DFT results

At the HSE06 hybrid DFT level, CrAsTe(001) (P2$_{1}$3) (6.3 Å thick layer) shows a largest local magnetic moment (spin contribution) of 3.277 Bohr magnetons.